First-principles data

[ωB97M-V//ωB97X-D3(BJ)] gaseous Ti(C5Me5)(OMe)2, name: dimethoxo(pentamethylcyclopentadienyl)titanium (remark: not checked against measurements): vertical ionization energy = 6.17 eV, adiabatic ionization energy = 6.02 eV
[B2GP-PLYP-D3(BJ)//ωB97X-D3(BJ)] gaseous SiH2(SMe2), name: (dimethyl sulfide)dihydridosilicon (remark: not checked against measurements): vertical ionization energy = 7.50 eV, adiabatic ionization energy = 6.84 eV, adiabatic electron affinity (the anion is in loosely held pieces) = 0.16 eV, anion vertical detachment energy (the anion is in loosely held pieces) = 1.31 eV